Ba4Pt2HfTiO12 (P63mc) | r2SCAN+rVV10 | volume 13.7 Å³/atom
Tb6ThSe8 (Cmmm) | r2SCAN meta-GGA | volume 25.6 Å³/atom
CaAl4O7 (C2/c) | r2SCAN+rVV10 | density 2.92 g/cm³ | energy above competing phases 29 meV/atom | cohesive energy 6.44 eV/atom [measured: density = 2.91 g/cm³ (293 K)]
rutile ZnF2 (P42/mnm) | evGW0 from r2SCAN | least direct gap by evGW0 8.68 eV [measured: band gap = 7.0 eV]
GaHfSe3 (R3m) | r2SCAN+rVV10 | volume 23.9 Å³/atom
Be5Te4Se (I-4) | HSEsol | calculated band gap 2.62 eV
RbKHfO2(O2) (P-1), no spin | r2SCAN meta-GGA | formation energy -2.33 eV/atom
ZrSb2(001) surface (P4/nmm) | r2SCAN+rVV10 | surface energy 0.19 J/m2
TiVSe4 (P2/m), (001) surface | r2SCAN+rVV10 | work function 5.67 eV
NbSe (I41md) | r2SCAN+rVV10 | density 8.06 g/cm³ | cohesive energy 5.45 eV/atom | states at Fermi level 0.634 per eV per atom
Co2O(PO4) (I41/amd) | r2SCAN meta-GGA | density 4.43 g/cm³ | energy above competing phases 27 meV/atom | cohesive energy 5.13 eV/atom | states at Fermi level 0.15 per eV per atom
SrNi2Ge2 (I4/mmm), (105) surface, no spin | GGA-PBEsol | work function 3.36 eV
NiTl3 (P42/mnm) | r2SCAN meta-GGA | formation energy 0.18 eV/atom
Mn3Co3Ga2 (Pmmm) | r2SCAN meta-GGA (remark: the magnetic order is undecided) | magnetic moment 1.92 μB/atom
NaSiBO4 (Pca21) | HSE06 hybrid DFT | calculated least direct gap 7.53 eV
CeZr2N4 (Pnma) | r2SCAN meta-GGA | density 6.91 g/cm³ | energy above competing phases 36 meV/atom | cohesive energy 6.65 eV/atom
Pb12O17 (P1) | r2SCAN meta-GGA | density 8.87 g/cm³ | cohesive energy 3.94 eV/atom
Mg2TlSn2As5(110) surface (P1) | r2SCAN+rVV10 | surface energy 0.76 J/m2
LiAlSi2As4 (Pna21) | r2SCAN meta-GGA | magnetic moment 0.00 μB/atom
VO(NO3)3 (P21/c), H_i defect | the study of a defect in HSE06 (with r2SCAN+rVV10's lattice and size correction) | defect's deepest level by HSE06, from the nearer band edge 1.66 eV | interstitial hydrogen's donor level below the conduction-band bottom, by HSE06 3.18 eV | formation energy of interstitial H⁺ at the valence-band top, from H2 gas, by HSE06 -1.96 eV
Cs2MnReN4 (Cmc21) | r2SCAN meta-GGA | volume 21.3 Å³/atom
Pb12Ti11MoO35F (P4mm) | r2SCAN meta-GGA | largest atomic moment 1.44 μB | magnetisation 0.00 T | lead of parallel spins over the best other order -9 meV per magnetic atom
Ba4Hf2TaO10(001) surface (I4/mmm) | r2SCAN meta-GGA | surface energy 0.50 J/m2
IrSiS (P21/c), elements: metals | r2SCAN+rVV10 | energy of the cheapest swap of two unlike atoms 4.33 eV
Rb2SrSb4O12 (R-3) | r2SCAN+rVV10 | magnetic moment 0.00 μB/atom
KH4B5C2O8 (Pma2) | HSE06 hybrid DFT | calculated least direct gap 3.98 eV
KBa7Bi3Te3 (R3), (3-2-12) surface | r2SCAN+rVV10 (remark: may be polar) | surface energy 0.59 J/m2
CaH2 (P-3m1) | HSE06+D3 | formation energy -0.46 eV/atom [measured: CaH2 (orthorhombic, C29 type, Pnma): formation enthalpy = -45.1 kcal/mol, or -0.652 eV/atom]
AgInSiS4 (I-4) | r2SCAN meta-GGA | density 3.72 g/cm³ | energy above competing phases 2 meV/atom | cohesive energy 3.77 eV/atom
Hg2Ta2O7(110) surface (Fd-3m) | r2SCAN+rVV10 | ionization potential 4.96 eV
MoGa31Sn8Sb16Te7I (Cm) | r2SCAN+rVV10 | volume 29.2 Å³/atom
Be4AlSi2C4N (P3m1) | r2SCAN meta-GGA | density 2.92 g/cm³ | energy above competing phases 59 meV/atom | cohesive energy 5.73 eV/atom